Computed values

[harmonic transition-state theory on rev-vdW-DF2] MoSi2(10-11) surface reaction SiHI2* → SiHI* + I* (hexagonal crystal structure, Si-terminated slab) (remark: this method missed its lab check on barriers; the surface itself rearranges): common logarithm of the rate constant of the back reaction in s⁻¹ per site, at 300 °C and unit coverages = 5.5
[RPBE] regular network Ga-O bond near the interface of a-InGa3Zn2O8 with an a-Al2O3 overlayer, 0.9 Å into the amorphous InGa3Zn2O8 from interface 2, total charge 0, reaction: Ga-O + H2O → Ga-OH + H-O (remark: one path at one site in one model; the reactants have a lower arrangement; not checked against measurements): IS energy referenced to the separated reactants, neutral site and gas-phase H2O = 1.67 eV
[r²SCAN+rVV10] non-crystalline SiO2 with 4.1 surface OH groups per square nanometer, (tert-butyl)phosphine adsorbed, lateral cell area: 1.45 nm² (remark: not checked against measurements; one patch of a glass that a learned potential made; the slab has a lower form): non-dissociative adsorption energy (negative if bound) = -0.85 eV
[LAK on r²SCAN geometries] β-Ga2O3 (C2/m) with B on 8.33% of the Ga sites (3.2×10²¹ cm⁻³), periodic array of neutral dopants, site beside 4 O, at the undoped r2SCAN lattice, no spin-orbit coupling (remark: the same calculation in HSE06 missed its lab check; other states lie between the host-like edges): calculated energy gap change due to doping, between the band edges of host character = 0.126 eV
[HISS] zircon-type hafnium(IV) silicate, hydrogen in an interstitial position, net magnetization 1 μB (q = 0), 0 μB (q = -1) (remark: one charge is never the lowest (negative U); one vibration describes it poorly; such barriers missed their lab check, and real ones can be far lower): E_b,n (classical, CC diagram, q = 0 before capture) = 0.14 eV, activation barrier for capture of an electron at charge 0, Marcus model = 0.22 eV, classical barrier to hole trapping by the defect in charge state -1, from configuration-coordinate curves = 0.93 eV, Marcus barrier for hole capture in charge state -1 = 0.23 eV
[B3LYP-D4/C-PCM] third transition state in the aqueous cleavage of the Si-Si bond of SiHF-Si on an edge of a ten-atom cage cut from silicon and capped with H, as on a (100) face (a cluster model of silicon) by HF, 3 further explicit waters, etchant at 1 mol/L, associative path; at this point: H transfer: Si–Si distance to the leaving group = 3.670 Å, absolute value of the imaginary frequency = 585 cm-1
[optB88-vdW//rev-vdW-DF2] COOH* on CO-precovered Ru(0001), 9.8 CO nm⁻², simulation cell of 1.02 nm² in the surface plane (remark: the same calculation in rev-vdW-DF2 missed its lab check on clean surfaces): formation energy w.r.t. H2O(g) + CH4(g) + H2(g) = 1.19 eV, adsorption energy difference from the bare surface (positive if weaker) = 0.23 eV
[harmonic transition-state theory on rev-vdW-DF2] surface reaction CH3C(C)CH_ads → CH3CCH_ads + C_ads at the Al/Sc-terminated (111) surface of Al3Sc (remark: this method missed its lab check on barriers; an adsorbed atom has sunk below the surface): common logarithm of the rate constant of the back reaction in s⁻¹ per site, at 300 °C and unit coverages = -0.1
[r²SCAN+rVV10] AlMe2(OiPr) adsorbed on bare Si0.5Ge0.5(100), with buckled dimers (p(2×2)), 0.82 intact molecules per nm² (remark: one random arrangement of the alloy; at best metastable, as a reacted form is lower in r2SCAN+rVV10): Bader charge on the adsorbate (net, positive for electron loss) = -0.14 e, vacuum level shift upon adsorption = -0.46 eV
[PBE0-D3(BJ)/SMD//B3LYP-D4] aqueous cleavage of the Ti-N bond of Ti(OH)3-NHTi(OH)3 (a cluster model of the oxidised surface of a nitride of Ti) by HF2⁻ with NH4⁺, explicit solvation by 3 extra waters, 1 molar etchant in preassociated form, bond from metal to entering group formed first (remark: this method missed its lab check; includes the metal's uptake of water; the metal may hold too few waters; forms with a further bridge, which can be much lower, were left out): Gibbs free energy change from the separated reactants to the product complex at 25 °C = -105.3 kJ/mol
[r²SCAN-D4//ωB97X-D3(BJ)] gas-phase dissociation Zr(vinyl)(OMe)3 → Zr(vinyl)(OMe)2 + OCH3 (remark: not checked against measurements): energy required to break the bond at T = 0 K = 4.67 eV
[HSE06 hybrid DFT] anatase TiO2 [I41/amd], interstitial Ru (remark: a lower state may be missing; less sure for a partly filled d or f shell; the host's gap is unsure; this method missed its lab check): (3+/2+) CTL above the VBM = 2.58 eV, (3+/2+) CTL below the CBM = 1.11 eV
[r²SCAN + T-matrix] gallium monoarsenide (GaAs), iron in an interstitial position, charge-neutral, N↑ − N↓ = 2 (remark: not checked against measurements; leaves out scattering by the defect's spin or reorientation): ν_res for phonon scattering = 3.6 THz
[HSE06 hybrid DFT] Zn-Si co-doped wurtzite Al0.75Sc0.25N with 2.08% Zn and 2.08% Si on the cation sites, cell and ions relaxed to zero stress, single Al34Sc12SiZnN48 SQS cell (remark: the same calculation in r2SCAN+rVV10 missed its lab check): thickness coupling coefficient kt² = 14.9 %
[r²SCAN-D4//ωB97X-D3(BJ)] gas-phase dissociative electron attachment e⁻ + ZnMe(nPr) → Zn(nPr)⁻ + CH3 (remark: not checked against measurements): reaction threshold energy from thermochemistry at 0 K = 2.12 eV
[r2SCAN meta-GGA] monoclinic (P21/c) HfO2 with La on 12.5% of the cation sites and Mo on 6.25% of the cation sites, stress-free, one quasi-random Hf26La4Mo2O64 cell (remark: not checked against measurements; the monoclinic phase is strongly distorted): shortest lattice parameter of the pseudocubic cell = 5.146 Å, intermediate edge length of the pseudocubic cell = 5.209 Å, largest of the three pseudocubic cell lengths = 5.497 Å